- w-AlN, (Zn_{Al} + S_{N}) complex, in its lowest form at each charge: r²SCAN (remark: not checked against measurements) relaxation volume (charge 0) 14.8 Å³, slope of the formation energy with tensile biaxial strain in the (001) plane (charge 0) -279 meV/%, slope of the formation energy with tensile strain under uniaxial stress along [100] (charge 0, minimum over orientations) -107 meV/%, slope of the formation energy with tensile strain under uniaxial stress along [100] (charge 0, maximum over orientations) -96 meV/%
- a-InGaZnO (In:Ga:Zn = 2:1:3), O atom (neighbours Ga at 1.84 Å (which has 4 O), Zn at 2.13 Å (4 O), In at 2.24 Å (5 O), In at 2.57 Å (6 O); 2.79 Å from the defect) at an O vacancy holding one H (charge +1; as H on metal; the missing O was bonded to 1 Ga and 3 Zn; nearest metals Zn at 1.8 Å, Zn at 2.0 Å, Zn at 2.3 Å, Ga at 2.9 Å and Zn at 3.4 Å): HSE06 ΔSCF on r²SCAN geometries (remark: not checked against measurements; a learned potential made the glass; without the cell's charged background, about 0.2 eV higher per unit of positive charge) core-level O 1s binding-energy shift (relative to its element's mean in the defect-free film) 0.24 eV
- bare GaN(10-10), surface Ga atom (bonded to 3 N, and to C of the adsorbate; 0.1 Å above the adsorbate-free surface's top heavy atom) beside reacted AlMe2(OiPr) (split into C4H10AlO (on Ga and N) and CH3 (on Ga)), coverage 1.01 per nm²: HSE06 ΔSCF on r²SCAN+rVV10 geometries (remark: its lab check passed, but had no case like this; other products may be lower) core-level Ga 2p3/2 binding-energy shift (relative to the substrate's own line) -0.05 eV
- amorphous Ga-Zn-O with Ga:Zn = 1:5, O atom (bonded to 1 Ga and 3 Zn; to 1 Ga and 2 Zn without the defect; 3.08 Å from the defect) at interstitial H (charge -1; as H on metal; nearest metals Zn at 1.5 Å, Zn at 2.0 Å, Zn at 2.7 Å, Zn at 2.8 Å and Zn at 3.0 Å): HSE06 on r²SCAN geometries (remark: such values missed their lab check; a learned potential made the glass; usually not the lowest form at this charge) quadrupole coupling C_Q of ¹⁷O 3.88 MHz
- single Hf atom adsorbed on Pt(100): r²SCAN+rVV10 distance to the nearest Pt atom (at its lowest site) 2.52 Å, height above the clean surface's outermost atom (at its lowest site) 1.65 Å, Bader charge (at its lowest site) 1.71 e, magnitude of its Hirshfeld spin moment (at its lowest site) 0.00 μB
- In diffusion along the coincidence interface of Cu(111) with N-terminated TiN(111), matched at 4:3 surface cells, rotated by 30°, TiN strained by -2.4% and -2.4%: r²SCAN (remark: this method missed its lab check; an idealized interface) segregation energy from its most stable site in bulk Cu (negative if bound) -0.03 eV
- Pca2₁ Hf0.25Zr0.75O2 with 3.12% Ca on cation sites, compensated by vacancies on 1.56% of O sites, stress-free, one quasi-random Zr24Hf7CaO63 cell, uniform polarization reversal with the polar and spacer layers swapping roles: HSE06 on r²SCAN+rVV10 geometries (remark: not checked against measurements) switching barrier 44.7 meV per formula unit
- Ta (P4_2/mnm, No. 136), vacancy-trapped boron, the lowest of the inequivalent Ta sites, B next to 10 Ta: PBEsol on rescaled r²SCAN geometries (remark: not checked against measurements) binding energy of interstitial B to the vacancy (positive if they attract, without zero-point energy) 1.85 eV, binding energy of interstitial B to the vacancy (positive if they attract, with zero-point energy from r2SCAN) 1.91 eV
- baddeleyite-type HfO2, (V_{O} + C_{O}) complex, on the O site with 4 Hf neighbours at a mean 2.20 Å and the O site with 3 Hf neighbours at a mean 2.08 Å, net spin 1 μB at charge +1 and 0 μB at charge 0: HSE06 (remark: one charge is never the lowest (negative U); the host also self-traps holes; such values missed their lab check) emission width at 0 K (hole capture at charge 0) 0.48 eV
- fluorinated wurtzite ZnO(10-10) (F coverage 11.9 nm⁻²), surface Zn atom (bonded to 2 O and F, and to 2 F of the adsorbate; 2.5 Å below the adsorbate-free surface's top heavy atom) beside reacted NF3 (split into NO (with O from the slab, with no bond to the surface) and 3 × F (on Zn)), coverage 0.75 per nm²: HSE06 ΔSCF on r²SCAN+rVV10 geometries (remark: its lab check passed, but had no case like this; the surface is metastable, as it has a lower form; its calibration, in a metal, may not carry over; other products may be lower) core-level Zn 2p3/2 binding energy (from the vacuum level of the adsorbate-free surface, calibrated to one measured line) 1028.94 eV
- reaction Ir(EtCp)(cod)* → Ir(EtCp)* + cod* on Ir(211) precovered with 7.7 NH per nm², 1.82 nm² cell, cod: 1,5-cyclooctadiene: RPBE//rev-vdW-DF2 (remark: the path may rise further; only an estimate, as no saddle converged) energy of the transition state relative to the gas-phase reactant 2.65 eV
- excess Ir atom in non-crystalline La2O3, Fermi level at mid-gap: r²SCAN+rVV10 on r²SCAN geometries (remark: not checked against measurements; a learned potential made the glass) most stable charge state 1 e